Task: estimate the DFT-PBEsol result for Al4PAs3 (Pmm2).
Answer: theoretical bandgap 1.19 eV

Task: estimate the DFT-PBE result for Mg2 O3 Zn1 (P$\bar{6}$m2, no. 187) (ε_[1$\bar{1}$00] = +2.4%, uniaxial).
Answer: theoretical bandgap 1.80 eV

Q: What does DFT (LDA) give for Mg2GeSiN4 (Pc) (-2% uniaxial strain along [100])?
A: The theoretical bandgap is 3.61 eV.

Q: What does DFT-r2SCAN give for Cd1 Mg1 O3 Zn1 (P3m1, no. 156) (ε_[0001] = +1.5%, uniaxial)?
A: The theoretical bandgap is 0.85 eV.

Q: What does DFT (LDA) give for AlGaAs2 (Pmn21)?
A: The theoretical bandgap is 1.02 eV.

Q: What does DFT-PBEsol give for Ga1 N3 Sc1 Y1 (P3m1, no. 156) (lattice fixed to that of YScInN$_{3}$)?
A: The theoretical bandgap is 0.75 eV.

Q: What does RPBE give for Hf1 Mg2 O6 Ti1 (R3, no. 146)?
A: The theoretical bandgap is 3.91 eV.

Q: What does DFT-PBEsol give for Cr3 Mo4 N8 Ti1 (P3m1, no. 156) (at 2 gigapascals)?
A: The theoretical bandgap is 0.00 eV.

Q: What does DFT-PBE give for Ge1 N8 Si2 Sn3 (Pm, no. 6) (+1.5% uniaxial deformation along [010], cell otherwise fixed)?
A: The theoretical bandgap is 1.00 eV.

Q: What does DFT-PBEsol give for Cu2 Se2 Tl1 (I4/mmm, no. 139) ((100) biaxial strain, ε = +2.4%)?
A: The theoretical bandgap is 0.00 eV.

Q: What does DFT-PBE give for As1 Ga2 In2 N3 (Cm, no. 8)?
A: The theoretical bandgap is 0.00 eV.

Q: What does GFN1-xTB (tight binding) give for zinc-blende SiGe ((001) biaxial strain, ε = -1.5%)?
A: The theoretical bandgap is 0.22 eV.
Experimentally, Si0.5Ge0.5 (alloy, amorphous) has an optical gap of 1.43 eV (film, hydrogenated a-Si,Ge:H, about 50 at.% Ge, magnetron sputtered, Tauc plot).

Task: estimate the DFT-r2SCAN result for Si1 V1 Zr1 (P4/nmm, no. 129).
Answer: theoretical bandgap 0.00 eV

Task: estimate the DFT-PBEsol result for Co3 Li2 O8 Sb1 (R$\bar{3}$m, no. 166).
Answer: theoretical bandgap 0.68 eV

Task: estimate the RPBE result for Mo1 N5 Ti3 Zr1 (R3m, no. 160) (-2.4% biaxial (0001) strain at constant perpendicular cell length).
Answer: theoretical bandgap 0.00 eV

Task: estimate the LDA (VWN) result for GeCuPF (P4/mmm).
Answer: theoretical bandgap 0.00 eV